Calculated properties

With PET-OMat-S (machine-learned potential), we obtain for rhombohedral In₄PAsSb₂ (R3m, No. 160) (+1.5% shear deformation between [1-100] and [0001]) an elastic strain energy of 0.440 meV per atom and a shearing stress of 0.283 GPa.
Calculations on K2Si4O9 (P-1) (-0.8% uniaxial strain along [100]) with MACE-MPA-0 (machine-learned potential) yield an elastic strain energy of 0.185 meV per atom and a stress along the uniaxial loading direction (positive for tension) of -0.457 GPa.
Calculations on trigonal Zn₄TeSSe₂ (P3m1, No. 156) (+1% biaxial strain parallel to (0001)) with PET-OMAD-S (machine-learned potential) yield an elastic strain energy of 1.662 meV per atom and a mean in-plane stress σ_∥ (positive = tensile) of 1.142 GPa.
With PBE, we obtain for trigonal GaAlAsSb (P3m1, No. 156) (+0.8% biaxial strain parallel to (0001)) an elastic strain energy of 1.288 meV per atom and a mean in-plane stress σ_∥ (positive = tensile) of 1.008 GPa.
Calculations on FeB-type titanium monosilicide (Pnma, No. 62) (+3.6% shear deformation between [010] and [100]) with PET-OMAD-S (machine-learned potential) yield an elastic strain energy of 8.157 meV per atom and a shearing stress of 5.020 GPa.
With PBEsol, we obtain for Hf8N5 (P-4m2) (+3.6% uniaxial strain along [001], other dimensions held) (remark: doubtful) an elastic strain energy of 18.57 meV per atom.
Calculations on Ga5As4Sb (R3m) (-1% biaxial strain in the (10-10) plane) with GFN1-xTB (tight binding) yield an elastic strain energy of 1.590 meV per atom and a mean in-plane stress σ_∥ (positive = tensile) of -1.053 GPa.
Calculations on orthorhombic tridymite (silicon(IV) oxide) (C222₁, No. 20) (uniaxial strain ε = +4.5% along [010]) with PBEsol yield an elastic strain energy of 5.957 meV per atom and a stress along the uniaxial loading direction (positive for tension) of 3.258 GPa.